Sr4GeTe5 in I4/mmm, on the lattice of Sr4SnTe5; HSE06; theoretical band gap 1.6 eV